Simulation summary

wurtzite AlN, Mg-on-Al substitution (MgAl), charge 0, spin 1/2, about C3v symmetry, nucleus: Al with 4 N at 1.87 to 1.91 Å, 1.91 Å from the atom with the most spin, mean of 3 alike by PBEsol on HSE06 geometries (remark: the isotropic part lacks core polarization) → isotropic ²⁷Al HFCC -15.6 MHz, axial hyperfine coupling constant b of ²⁷Al with A∥ = a + 2b 0.54 MHz